r2SCAN predicts that the (100) surface of TiV3 in P4/nmm (4.5 Å film) has a near-Fermi-level density of states (DOS, window half-width ≈ 0.2 eV) of 1.165 states/eV per atom.
HSE06 predicts that monoclinic Pb2CdTeSe2 in C2 has a cell volume per atom of 29.1 Å³/atom.
HSE06 predicts that a neutral Si vacancy defect (site 2 of 2) in tetragonal ZrTiPt2Si2 in P-4m2 (simulation box of 48 atoms) has an average outward movement of the atoms coordinating the defect site of 0.108 Å and a largest atomic shift in the host crystal of 0.132 Å.
LDA predicts that the (11-20) rhombohedral LiLuTe2 surface in R-3m (10.5-Å-thick slab) (remark: doubtful: it includes the strain energy of another functional's geometry) has a surface energy γ of 0.75 J m⁻².
PET-MAD-S 1.6 (machine-learned potential) gives tetragonal InAg6Al in P4/mmm a cell volume per atom of 17.6 Å³/atom.
r2SCAN gives the (100) surface of K2PtAs2 in Cmcm (12.6 Å film) a mean nearest-neighbour (NN) spacing of 2.775 Å, a z_max − z_min of the slab's atomic positions of 11.51 Å and a shortest interatomic distance of 2.441 Å.
PBEsol gives a (100) film of Ti2C (about 10 Å thick, with Cr for the outermost Ti) a work function of 3.89 eV.
r2SCAN+rVV10 predicts that hexagonal LaPdPb in P-62m has a cell volume per atom of 24.6 Å³/atom.